| Formula | Symmetry | Functional | Volume [Å³/atom] |
|---|---|---|---|
| Cd2GeSiN4 | I-4, tetragonal | DFT (r2SCAN) | 12.4 |
| AcIr2In2 | P4/nmm, tetragonal | DFT (r2SCAN) | 22.9 |
| Y4Mg3Pt2 | P2/m | DFT (r2SCAN) | 25.3 |
| Na2Au3Bi5 | Ibam, orthorhombic | r2SCAN+rVV10 | 28.6 |